First-principles data

Task: estimate the r2SCAN result for CaPd₂GaSi (No. 129).
Answer: interband ε2 at 0.5 eV 92, interband ε2 at 0.75 eV 51, interband ε2 at 1 eV 26, interband ε2 at 1.25 eV 19, interband ε2 at 1.5 eV 18 and interband ε2 at 2 eV 8.5

Task: estimate the r2SCAN result for Y₂PdZn₅ (No. 63).
Answer: interband ε2 at 0.5 eV 99, interband ε2 at 0.75 eV 81, interband ε2 at 1 eV 56, interband ε2 at 1.25 eV 43, interband ε2 at 1.5 eV 27 and interband ε2 at 2 eV 12

Task: estimate the r2SCAN result for Nb₂BP (No. 194).
Answer: interband ε2 at 0.5 eV 35, interband ε2 at 0.75 eV 36, interband ε2 at 1 eV 32, interband ε2 at 1.25 eV 31, interband ε2 at 1.5 eV 28 and interband ε2 at 2 eV 15

Q: What does r2SCAN give for Ca2Ni3Sn (R-3m)?
A: The interband ε2 at 0.5 eV is 98, the interband ε2 at 0.75 eV is 65, the interband ε2 at 1 eV is 34, the interband ε2 at 1.25 eV is 24, the interband ε2 at 1.5 eV is 15 and the interband ε2 at 2 eV is 9.6.

Q: What does r2SCAN give for WIr₂ (No. 62)?
A: The interband ε2 at 3 eV is 33 and the interband ε2 at 5 eV is 16.

Q: What does r2SCAN give for Sr₂MgZn₃In₄ (No. 115)?
A: The interband ε2 at 3 eV is 14 and the interband ε2 at 5 eV is 3.9.

Task: estimate the r2SCAN result for Y₂ScAuC (No. 123).
Answer: interband ε2 at 3 eV 8.7 and interband ε2 at 5 eV 7.8

Q: What does r2SCAN give for Ni₂RuInC (No. 123)?
A: The interband ε2 at 3 eV is 7.0 and the interband ε2 at 5 eV is 11.

Task: estimate the r2SCAN result for CaPdGa3 (I4mm).
Answer: interband ε2 at 0.5 eV 34, interband ε2 at 0.75 eV 33, interband ε2 at 1 eV 26, interband ε2 at 1.25 eV 30, interband ε2 at 1.5 eV 34 and interband ε2 at 2 eV 16

Task: estimate the r2SCAN result for Y4NiCu3 (Pm).
Answer: interband ε2 at 0.5 eV 76, interband ε2 at 0.75 eV 57, interband ε2 at 1 eV 38, interband ε2 at 1.25 eV 31, interband ε2 at 1.5 eV 23 and interband ε2 at 2 eV 15

Task: estimate the r2SCAN+rVV10 result for Ba4Bi5As2 (P2/m).
Answer: interband ε2 at 3 eV 7.3 and interband ε2 at 5 eV 6.5

Task: estimate the r2SCAN result for Tb₃Ni₆Ga₂ (No. 229).
Answer: interband ε2 at 3 eV 11 and interband ε2 at 5 eV 7.2

Q: What does r2SCAN give for SrIr₆In₆ (No. 71)?
A: The interband ε2 at 3 eV is 8.7 and the interband ε2 at 5 eV is 8.2.

Task: estimate the r2SCAN result for Ca₃Cu₇Si₄ (No. 12).
Answer: interband ε2 at 0.5 eV 50, interband ε2 at 0.75 eV 24, interband ε2 at 1 eV 21, interband ε2 at 1.25 eV 20, interband ε2 at 1.5 eV 18 and interband ε2 at 2 eV 18

Q: What does r2SCAN give for BaPb3 (R-3m)?
A: The interband ε2 at 0.5 eV is 93, the interband ε2 at 0.75 eV is 59, the interband ε2 at 1 eV is 40, the interband ε2 at 1.25 eV is 30, the interband ε2 at 1.5 eV is 26 and the interband ε2 at 2 eV is 19.

Task: estimate the r2SCAN result for Pu₂N₂Te (No. 139).
Answer: interband ε2 at 0.5 eV 22, interband ε2 at 0.75 eV 19, interband ε2 at 1 eV 13, interband ε2 at 1.25 eV 16, interband ε2 at 1.5 eV 14 and interband ε2 at 2 eV 6.7

Task: estimate the r2SCAN result for LaMgGe₂ (No. 141).
Answer: interband ε2 at 0.5 eV 51, interband ε2 at 0.75 eV 31, interband ε2 at 1 eV 29, interband ε2 at 1.25 eV 26, interband ε2 at 1.5 eV 22 and interband ε2 at 2 eV 21

Task: estimate the r2SCAN result for SrNiIn (No. 12).
Answer: interband ε2 at 0.5 eV 60, interband ε2 at 0.75 eV 42, interband ε2 at 1 eV 31, interband ε2 at 1.25 eV 25, interband ε2 at 1.5 eV 19 and interband ε2 at 2 eV 12

Task: estimate the r2SCAN result for BaRh₂GeAs (No. 107).
Answer: interband ε2 at 0.5 eV 26, interband ε2 at 0.75 eV 20, interband ε2 at 1 eV 19, interband ε2 at 1.25 eV 18, interband ε2 at 1.5 eV 15 and interband ε2 at 2 eV 15

Task: estimate the r2SCAN result for Mg₂PtAg (No. 47).
Answer: interband ε2 at 3 eV 6.5 and interband ε2 at 5 eV 3.6

Task: estimate the r2SCAN result for LaRu (Pnma).
Answer: interband ε2 at 3 eV 19 and interband ε2 at 5 eV 7.3

Task: estimate the r2SCAN result for NiIrZn₂ (No. 123).
Answer: interband ε2 at 3 eV 9.2 and interband ε2 at 5 eV 7.2

Q: What does r2SCAN+rVV10 give for Sr₃InN (No. 221)?
A: The interband ε2 at 0.5 eV is 23, the interband ε2 at 0.75 eV is 11, the interband ε2 at 1 eV is 11, the interband ε2 at 1.25 eV is 9.1, the interband ε2 at 1.5 eV is 5.6 and the interband ε2 at 2 eV is 5.8.

Q: What does r2SCAN+rVV10 give for Hg₂InBr (No. 63)?
A: The interband ε2 at 0.5 eV is 7.9, the interband ε2 at 0.75 eV is 1.7, the interband ε2 at 1 eV is 0.47, the interband ε2 at 1.25 eV is 0.15, the interband ε2 at 1.5 eV is 1.3 and the interband ε2 at 2 eV is 15.